DFT results

When Li3Ca2AlAs2Se2 in P2/m is calculated with r²SCAN+rVV10, the magnetic moment is 0.00 μB per atom.
We ran r²SCAN+rVV10 on Cu$_4$F$_4$GeS$_2$ in P4/mnc and found that its ΔH$_f$ is -1.09 eV atom⁻¹.
We ran the study of doping limits (r²SCAN, against HSE06's band edges) on As$_4$Cs$_8$Ge$_{12}$Li$_3$Na in R3 and found that its n-type Fermi-level pinning position below the conduction band edge is 0.70 eV.
When As$_3$Ga$_4$Sb in P3m1 is calculated with the study of doping limits (r²SCAN+rVV10, against HSE06's band edges), the n-type Fermi-level pinning position below the conduction band edge is -0.41 eV.
We ran HSE06 on CrO$_5$P in P4/n and found that its theoretical VBM–CBM gap is 3.45 eV.
When MoO3 in Fdd2 is calculated with r²SCAN, the bulk elastic modulus is 31 GPa.
When Cu$_2$Mg$_{10}$Te$_{24}$Zn$_{13}$ in Pm is calculated with r²SCAN, the clamped-ion permittivity ε$_∞$ computed with the r2SCAN functional is 6.81.
When NiPtSi in P$\bar{6}$2m is calculated with r²SCAN, the bulk elastic modulus is 229 GPa.
We ran HSE06, with the vacuum from r²SCAN+rVV10 on a chalcopyrite As$_2$CdGe(110) slab in I$\bar{4}$2d (against: TiO2) and found that its ionisation energy calculated with HSE06 is 5.10 eV and its HSE06 electron affinity is 4.58 eV.
We ran r²SCAN+rVV10 on the (001) surface of LaCu3 in P21/m and found that its E$_{vac}$ − E$_F$ is 3.37 eV.
When CaNi in R$\bar{3}$m is calculated with r²SCAN, the ΔH$_f$ is -0.12 eV atom⁻¹.
We ran r²SCAN on the (011) surface of NaCoTiO4 in P-1 (no spin) and found that its specific surface energy is 1.07 J m-2.
When AlF$_8$Li$_5$ in P4$_3$32 (ion: Li, by: vacancy, directions: 3) is calculated with a search for hops corrected in HSE06 (with a learned potential, which alone relaxed some or all structures), the Li vacancy migration barrier for 3D diffusion (HSE06) is 0.17 eV.
We ran r²SCAN on interstitial H in B$_2$CoIr$_4$SiZn$_2$ in P4/mbm and found that its binding energy of a single interstitial H atom is -0.85 eV, its V(host + one H atom) − V(host) is 3.4 Å3 and its net cell magnetic moment change ΔM for one added H atom is 0.02 μB.
We ran r²SCAN on the neutral Fe vacancy in FePt$_2$W in Pmmn (in the iron-rich limit) and found that its E$_f$ is 1.45 eV.
We ran r²SCAN on a HfMo$_7$(111) slab in C2/m and found that its specific surface energy is 3.13 J m-2.